Simulation summary

r²SCAN+SOC gives a Pd-for-Ag substitution (12-fold site) in SrAg$_{5}$Al$_{7}$ (space group Imm2, No. 44) (10% Pd doping) a D(E) averaged from about 0.4 eV below to about 0.4 eV above E$_{F}$ of 0.254 states/eV per atom.

r²SCAN+rVV10 predicts that Heusler Co$_{2}$MnGa (space group Fm$\bar{3}$m, No. 225) has a D(E) averaged from about 0.4 eV below to about 0.4 eV above E$_{F}$ of 0.759 states/eV per atom, a spin polarization P close to the Fermi level of 14.33 % and a highest spin magnetic moment among all atomic sites of 2.970 μB. Measurements on it find an ordered moment of 3 μB (L21, for Mn).